DFT results

We ran LDA on CO2 (R-3c, No. 167) (under an applied pressure of 1 GPa) and found that its calculated smallest direct gap is 6.702 eV.

When C12H24N2S2 (P-1) (at 3 GPa) is calculated with GW (G0W0@r2SCAN), the calculated smallest direct gap is 4.198 eV.

When ZnAl2O4 spinel (shear strain of +1.5% between the [001] and [110] directions) is calculated with GW (G0W0@r2SCAN), the calculated smallest direct gap is 6.828 eV.

When Ga2Al5P4As3 (R3m, No. 160) (+1.5% isotropic strain within the (10-10) plane) is calculated with HSE06, the calculated smallest direct gap is 2.375 eV, the E_strained − E_unstrained is 5.011 meV/atom and the mean biaxial stress (tension positive) is 2.513 GPa.

We ran MN12-SX on Mg2PbZnTe4 (Pm, No. 6) (at the lattice parameters of Mg2HgZnTe4) and found that its calculated smallest direct gap is 1.882 eV.

When Ba3Mg4Zn2Sb6 (P31m) is calculated with HSE06, the calculated smallest direct gap is 1.238 eV and the m_h* (harmonic average over directions) is 0.208 m_e.

We ran TPSS on SnGe4S3Te2 (R3m) (+1.6% biaxial strain in the (0001) plane) and found that its calculated smallest direct gap is 0.637 eV.

We ran HSE06 on Y2Si2Se7 (C2/m, No. 12) and found that its calculated smallest direct gap is 1.892 eV.